DFT results

Formula  Symmetry  System  Functional  Remark  Highest Γ-point phonon frequency [1/cm]
CoAg2Cu2  R3m  -  EAM (force field)  without LO-TO splitting  249
Cd₂Ni₃Co₃C₂  Pmmm, orthorhombic  -  MACE-MPA-0 (machine-learned potential)  without LO-TO splitting  484
Co₆FeMn  P4/mmm, tetragonal  -  MEAM (force field)  without LO-TO splitting  274
YGaSb₂  P3m1, trigonal  -  PET-MAD-S 1.6+D3(BJ) (machine-learned potential)  without LO-TO splitting  194
NaSbO2  P4mm  -2% biaxial strain in the (110) plane  PBEsol  without LO-TO splitting  464
CuAlTe2  P3m1  +1% biaxial strain in the (0001) plane, other dimensions held  LDA  without LO-TO splitting  341
PbSi3C4  P3m1  -  PBE  without LO-TO splitting  878
WTe2  -  sheet  optB88-vdW  without LO-TO splitting  235